Computed values

Within HSE06, the (110) surface plane of thortveitite-type Ca2As2O7 (16.6 Å film) (remark: doubtful: the cells may differ in a second way, such as a distortion that only some of them made, so their differences needn't come from the stated change) is found to have a calculated VBM–CBM gap of 5.66 eV.
Within r2SCAN, the (11-20) surface of SrMgCu2Zn2 (space group P-3m1) (6.4 Å film) is found to have a work function Φ of 3.48 eV.
CdHg4Te5 (space group I-4) was studied in PET-MAD-S 1.6 (machine-learned potential), where its B0 equals 38 GPa.
The Ni_Ga defect in hexagonal InGaO3 (space group P6_3/mmc, No. 194) (1 in 8) was studied in M11 (remark: doubtful), where its calculated width of the largest electronic gap close to EF equals 2.683 eV. Experiment gives undoped InGaO3 (β-Ga2O3 type, C2/m) a band gap of 3.3 eV (approximate).